DFT results

Formula  Case  Method  Remark  Net Mo growth per cycle (100 °C) [atoms/nm²]  Net Mo growth per cycle (300 °C) [atoms/nm²]  Net Mo growth per cycle (400 °C) [atoms/nm²]
Mo thermal ALD on Mo(110) with Mo(N(CH3)2)4 as the precursor and HCOOH as the co-reactant  doses: 10 Pa for 2 s then 100 Pa for 10 s, with 5 s purges  a mean-field microkinetic model on rev-vdW-DF2 (worse than guessing on published processes)  this model missed its lab check; the model has no sink for the precursor's carbon, so any that stays limits growth; saturation is unsure, as dense layers rebuild the surface; no growth of Mo, with solid MoO2 favoured; that may be false, as this functional puts deposition too far uphill  0.00  0.00  0.0057